First-principles data

We ran HSE on a P-for-S substitution (site 4 of 4) in monoclinic Pb6S4SeTe in Cm (1 of 12 replaced) (remark: doubtful: it includes the strain energy of another functional's geometry) and found that its substitutional energy is 2.30 eV.
When a Nb-for-Ti substitution in cubic TiMnCoPt in F-43m (1 of 8 replaced) is calculated with GGA-PBEsol, the substitutional energy is 1.02 eV.
We ran GGA-PBEsol on a Zn-for-Au substitution in CsCl-type cesium auride in Pm-3m (1 of 16 replaced) (remark: doubtful) and found that its substitutional energy is 1.06 eV.
We ran GGA-PBEsol on a Cu-for-Fe substitution in tetragonal FeIr7 in I4/mmm (1 of 4 replaced) and found that its substitutional energy is 0.79 eV.
When an O-for-N substitution (site 3 of 4) in trigonal In6N4PAs in P3m1 (1 of 12 replaced) is calculated with MACE-MPA-0 (machine-learned potential), the substitutional energy is -2.74 eV.
When a Mn-for-vanadium substitution in trigonal vanadium ditelluride in P-3m1 (1 of 9 replaced) is calculated with r2SCAN+rVV10 (remark: doubtful: it includes the strain energy of another functional's geometry), the substitutional energy is -0.32 eV.
When Ru substituting for Ir (site 1 of 2) in SrIr2P2 in P32 (1 in 18) is calculated with LDA (remark: doubtful: it includes the strain energy of another functional's geometry), the substitutional energy is 0.32 eV.
We ran GGA-PBEsol on substitutional Al in rhodium (1 of 27 replaced) and found that its substitutional energy is -1.79 eV.
We ran PET-OMat-S (machine-learned potential) on a P-for-vanadium substitution in hexagonal vanadium monoselenide in P6_3/mmc (1 of 18 replaced) (remark: not the ground state) and found that its substitutional energy is 2.47 eV.
When a Bi-for-S substitution (site 2 of 2) in 4H-zinc sulfide (1 of 16 replaced) is calculated with SCAN+rVV10 (remark: doubtful: it includes the strain energy of another functional's geometry), the substitutional energy is 4.02 eV.
We ran GGA-PBEsol on a Bi-for-Pb substitution in cubic Pb2TiNbO6 in Fm-3m (1 of 8 replaced) and found that its substitutional energy is 1.99 eV.
We ran r2SCAN-L on Br substituting for S in In2S2Te in I41md (1 in 12) (remark: doubtful: it includes the strain energy of another functional's geometry) and found that its substitutional energy is 0.94 eV.
We ran GGA-PBEsol on a Mo-for-Zn substitution in chalcopyrite zinc germanium phosphide (1 of 8 replaced) and found that its substitutional energy is 1.68 eV.
When an As-for-Fe substitution in L12 Fe3Pt in Pm-3m (1 of 24 replaced) is calculated with MACE-MPA-0 (machine-learned potential), the substitutional energy is 0.09 eV.
We ran GGA-PBEsol on Au substituting for Rh (8-fold site) in Rh3NiZn4 in P4/mmm (1 in 12) and found that its substitutional energy is -0.17 eV.
We ran r2SCAN+D3(BJ) on an As-for-O substitution (site 8 of 8) in monoclinic silica in C2/m (1 of 24 replaced) and found that its substitutional energy is 6.31 eV.
We ran r2SCAN+rVV10+SOC on a Sb-for-Hf substitution in tetragonal HfNi2Si2 in I4/mmm (1 of 5 replaced) (remark: doubtful: it includes the strain energy of another functional's geometry) and found that its substitutional energy is 4.80 eV.
We ran GGA-PBEsol on a Ga-for-Zn substitution in tetragonal Ba3Mg2Zn in P4/mmm (1 of 4 replaced) and found that its substitutional energy is -0.51 eV.
We ran BEEF-vdW on a Re-for-Ga substitution in TlSe-type In0.5Ga0.5Te (1 of 8 replaced) (remark: doubtful: it includes the strain energy of another functional's geometry) and found that its substitutional energy is 3.31 eV.
We ran optB88-vdW on a Pd-for-Zr substitution in orthorhombic zirconium pentatelluride in Cmcm (1 of 6 replaced) (remark: doubtful: it includes the strain energy of another functional's geometry) and found that its substitutional energy is 3.75 eV.
When Sb substituting for Bi (site 2 of 2) in CaBi2HfO6 in R3 (1 in 6) is calculated with r²SCAN, the substitutional energy is 0.03 eV.
We ran GGA-PBEsol on a P-for-S substitution in tetragonal ordered Hg0.5Zn0.5S in P-4m2 (1 of 16 replaced) and found that its substitutional energy is 1.73 eV.
When a Ga-for-B substitution (next to 1 As and 3 P) in monoclinic Al3B3P4As2 in Cm (1 of 6 replaced) is calculated with HSE, the substitutional energy is -1.32 eV.
We ran mBEEF on a Hg-for-In substitution in monoclinic La4RhIn in C2/c (1 of 4 replaced) (remark: doubtful: it includes the strain energy of another functional's geometry) and found that its substitutional energy is 0.03 eV.
When Bi substituting for Cd in AgCd2AlO4 in I-42m (1 in 8) is calculated with r²SCAN, the substitutional energy is 0.99 eV.
We ran r²SCAN on a Zr-for-Sr substitution (next to 7 Zn) in orthorhombic ordered SrMg0.25Zn0.75 in Pmm2 (1 of 16 replaced) and found that its substitutional energy is 1.34 eV.
When Se substituting for O in rutile VO2 in P42/mnm (1 in 16) is calculated with mBEEF (remark: doubtful: it includes the strain energy of another functional's geometry), the substitutional energy is 5.00 eV.
When a Si-for-C substitution (site 2 of 2) in monoclinic Hf5C3Sn2 in C2/m (1 of 9 replaced) is calculated with HSE, the substitutional energy is 2.74 eV.
We ran PET-OMat-S (machine-learned potential) on an Ir-for-Ti substitution in 1T-titanium diselenide (1 of 9 replaced) (remark: doubtful: it includes the strain energy of another functional's geometry) and found that its substitutional energy is 2.49 eV.
When a S-for-O substitution (site 1 of 3) in orthorhombic Y3O4Cl in Cmcm (1 of 16 replaced) is calculated with GGA-PBEsol, the substitutional energy is 2.96 eV.
When Ga substituting for Ge (3-fold site) in Ca3Ag2Ge4 in C2/m (1 in 12) is calculated with optB88-vdW (remark: doubtful: it includes the strain energy of another functional's geometry), the substitutional energy is -0.06 eV.
When an In-for-Pd substitution in L12 FePd3 (1 of 24 replaced) is calculated with GGA-PBEsol, the substitutional energy is -0.60 eV.